Computed values

ordered In₀.₅Ga₀.₅Se (space group R3m, no. 160), nanosheet, thickness of 3 layers / PBE+D3(BJ) / cleaving energy: 0.33 J/m2
TiZrSe₃Te (space group Pm, no. 6), nanosheet, thickness of 3 layers / r2SCAN+D3(BJ) / cleaving energy: 0.39 J/m2
NbS2 (space group P63/mmc), sheet, 2 layers / PBE+D3(BJ) / cleaving energy: 0.62 J/m2
YCl₃ (space group C2/m, no. 12), nanosheet, 1 monolayer / PET-OMat-S+D3(BJ) (machine-learned potential) / cleaving energy: 0.15 J/m2
3R-MoSe₂, nanosheet, thickness of 4 layers / PBE+D3(BJ) / cleaving energy: 0.58 J/m2
BiSb3Te6 (space group Cm), sheet, 1 layer / PBE+D3(BJ) / cleaving energy: 0.46 J/m2
ordered W₀.₅Mo₀.₅Te₂ (space group Cm, no. 8), nanosheet, thickness of 2 layers / PBE+D3(BJ) / cleaving energy: 0.61 J/m2
1T-SnSe₂ (space group P3̄m1, no. 164), nanosheet, thickness of 2 layers / PBE+D3(BJ) / cleaving energy: 0.37 J/m2
CdCl₂ (space group R3̄m, no. 166), nanosheet, 1 monolayer / DFT-LDA / cleaving energy: 0.11 J/m2
Mo₃TiS₆Se₂ (space group Cm, no. 8), nanosheet, thickness of 2 layers / PBE+D3(BJ) / cleaving energy: 0.63 J/m2
epsilon-MoO₃, nanosheet, thickness of 2 layers / r2SCAN+rVV10 / cleaving energy: 0.42 J/m2
NbTaPdS₆ (space group Cm, no. 8), nanosheet, thickness of 2 layers / DFT-LDA / cleaving energy: 0.32 J/m2
MoW₂S₆ (space group Cm, no. 8), nanosheet, 1 monolayer / PET-OMAD-S+D3(BJ) (machine-learned potential) / cleaving energy: 0.90 J/m2
Al2SeS (space group P63mc), sheet, 2 layers / PBE+D3(BJ) / cleaving energy: 0.28 J/m2
1T-Nb₂CS₂ (space group P3̄m1, no. 164), nanosheet, 1 monolayer / DFT-LDA / cleaving energy: 0.24 J/m2
Sc₂Sb₂SeTe₅ (space group Cm, no. 8), nanosheet, thickness of 2 layers / PBE+D3(BJ) / cleaving energy: 0.43 J/m2
AlCl₃ (space group C2/m, no. 12), nanosheet, thickness of 3 layers / PBE+D3(BJ) / cleaving energy: 0.19 J/m2
InS (space group P63/mmc), sheet, 2 layers / PBE+D3(BJ) / cleaving energy: 0.30 J/m2
Ga6SeS5 (space group Cm), sheet, 2 layers / PET-OMat-S+D3(BJ) (machine-learned potential) / cleaving energy: 0.29 J/m2
Al₂In₂Se₃Te₃ (space group Pm, no. 6), nanosheet, 1 monolayer / PBE+D3(BJ) / cleaving energy: 0.33 J/m2
WAu₂S₄ (space group P4̄2m, no. 111), nanosheet, thickness of 2 layers / MACE-MPA-0+D3(BJ) (machine-learned potential) / cleaving energy: 0.48 J/m2
1T-SnSSe, nanosheet, thickness of 5 layers / PET-OMat-S+D3(BJ) (machine-learned potential) / cleaving energy: 0.35 J/m2
rhombohedral Sb₂Se₃, nanosheet, thickness of 2 layers / PBE+D3(BJ) / cleaving energy: 0.42 J/m2
WSeTe (space group P-3m1), sheet, 3 layers / PBE+D3(BJ) / cleaving energy: 0.68 J/m2
TlAuI₄ (space group P2₁/c, no. 14), nanosheet, thickness of 2 layers / rev-vdW-DF2 / cleaving energy: 0.20 J/m2
TaHfTe₄ (space group P2/m, no. 10), nanosheet, 1 monolayer / PBE+D3(BJ) / cleaving energy: 0.60 J/m2
3R-GaSe, nanosheet, thickness of 3 layers / SevenNet-0+D3(BJ) (machine-learned potential) / cleaving energy: 0.32 J/m2
ZrSSe (space group P3m1), sheet, 5 layers / PET-MAD-S 1.6+D3(BJ) (machine-learned potential) / cleaving energy: 0.36 J/m2
TiZrHf₂S₈ (space group P2/m, no. 10), nanosheet, thickness of 2 layers / PBE+D3(BJ) / cleaving energy: 0.45 J/m2
ordered GaTe₀.₅Se₀.₅ (space group R3m, no. 160), nanosheet, thickness of 3 layers / CHGNet 0.3.0+D3(BJ) (machine-learned potential) / cleaving energy: 0.42 J/m2
2H-WTe₂, nanosheet, 1 monolayer / r2SCAN+rVV10 / cleaving energy: 0.36 J/m2
rhombohedral CrBr₃, nanosheet, thickness of 2 layers / DFT-LDA / cleaving energy: 0.15 J/m2